Calculated properties

Within r²SCAN+rVV10 with HSE06 band edges, interstitial H in TlDySe2 (R-3m) (remark: 4f levels left out) is found to have a transition level ε(−1/+1) measured from the VBM of 0.25 eV and a transition level ε(−1/+1) measured down from the CBM of 1.45 eV.
La on Ba's site in BaGa2Si2O8 (C2/c) was studied in r²SCAN with HSE06 band edges (remark: further charges may be stable), where its number of unpaired electrons in the +1 charge state equals 0.00 and its number of unpaired electrons in the 0 charge state equals 1.
Within r²SCAN, the (100) surface of TmZn (Pm-3m) (ending in Zn over Tm) is found to have a vacuum work function of 4.26 eV.
The (010) surface of ScPdGa2 (Cmcm) (ending in Sc over 2 Ga) was studied in r²SCAN, where its shift of the outer Sc atoms toward the vacuum, relative to the slab midplane equals -0.21 Å.
Within r²SCAN+rVV10 with HSE06 band edges, the point defect Pd_i in Ge1 Pd1 S3 (C2/m) (optimal growth conditions for forming the defect) (remark: further charges may be stable) is found to have an energy of formation for net charge +2 with the electron chemical potential at the VBM of -0.06 eV, an energy of formation for net charge +1 with the electron chemical potential at the VBM of 0.26 eV and an energy of formation for net charge 0 with the electron chemical potential at the VBM of 1.26 eV.
The point defect Be_Si in chalcopyrite BeSiP2 was studied in r²SCAN with HSE06 band edges (remark: further charges may be stable), where its transition level ε(−1/0) measured from the VBM equals 0.29 eV, its transition level ε(−1/0) measured down from the CBM equals 1.58 eV, its transition level ε(−2/−1) measured from the VBM equals 0.66 eV and its transition level ε(−2/−1) measured down from the CBM equals 1.21 eV.
Experimentally, Si (Fd-3m) has a defect level above the valence band of 0.25 eV (for Mn, double donor +/++, interstitial) and a defect level above the valence band of 0.75 eV (for Mn, donor (0/+), interstitial). Interstitial Mn in diamond cubic Si (Fd-3m) was studied in r²SCAN, where its transition level ε(+1/+2) measured from the VBM equals 0.03 eV and its transition level ε(0/+1) measured from the VBM equals 0.47 eV.
The (1-20) surface plane of Ge7 Si9 (P1) (outermost layer Ge3Si5, subsurface Ge4Si4 and, on the other side, outermost layer Ge4Si4, subsurface Ge3Si5) was studied in r²SCAN, where its mean surface energy γ equals 1.45 J m-2 and its average isotropic surface stress (positive = tensile) equals 0.3 N/m.
Within r²SCAN+rVV10, a random solid solution of ZrS1.487O0.513 (P-3m1) is found to have an enthalpy of formation of -2.21 eV per atom.
The (101) surface plane of Ba1 Ni1 O4 Pd1 (Imma) (outermost layer a half-occupied layer of Ni, subsurface Ba) was studied in r²SCAN+U, where its Ni magnetic moment (topmost sites, within atomic spheres) equals 1.48 μB.
The point defect Li_Cd in Cd1 Ga1 N1 O1 (Pca21) was studied in DD-RSH-CAM, where its transition level ε(−1/0) measured from the VBM equals 1.44 eV and its transition level ε(−1/0) measured down from the CBM equals 0.64 eV.
Within r²SCAN+rVV10, Bi1 Cl6 Yb1 (C2) is found to have an enthalpy of formation of -1.80 eV per atom.